Calculations on LaYPd₅Ga₂ (P4/mmm, No. 123) with r2SCAN meta-GGA yield an EFG V_zz (Ga) of 0.43 ×10²¹ V/m², a Ga-site field-gradient asymmetry parameter of 0.00, a Ga quadrupolar coupling constant C_Q (absolute value) of 1.79 MHz and a highest Ga NQR frequency of 0.893 MHz.
With r2SCAN meta-GGA, we obtain for MgHf₄Se₈ (C2/m, No. 12) an EFG V_zz (Mg) of -0.70 ×10²¹ V/m², a Mg-site field-gradient asymmetry parameter of 0.04, a Mg quadrupolar coupling constant C_Q (absolute value) of 3.37 MHz and a highest Mg NQR frequency of 1.01 MHz.